Compound & Symmetry & Case & Functional & Remark & Mean atomic volume [Å^3/atom] \\
\hline
B2 ScAl & - & - & DFT-PBE & - & 19.3 \\
orthorhombic AlB$_{6}$N$_{7}$ & #42 & P = 4 GPa & PET-MAD-S 1.6+D3(BJ) (machine-learned potential) & - & 8.5 \\
trigonal NbMo$_{2}$CN$_{2}$ & #156 & - & SevenNet-0 (machine-learned potential) & - & 10.7 \\
tetragonal MnFe & #123 & - & AM05 & doubtful & 10.0 \\
rhombohedral TaNbVC$_{2}$ & #160 & +0.75% axial strain in the [0001] direction & PET-OMAD-S (machine-learned potential) & - & 11.8 \\
Ga3NSb2 & P3m1 & - & DFT-PBEsol & - & 22.6 \\
Sc4AlN5 & C2/m & - & PET-MAD-S 1.6 (machine-learned potential) & - & 10.7 \\
MgLaLuO4 & I4mm & - & SevenNet-0 (machine-learned potential) & - & 12.8 \\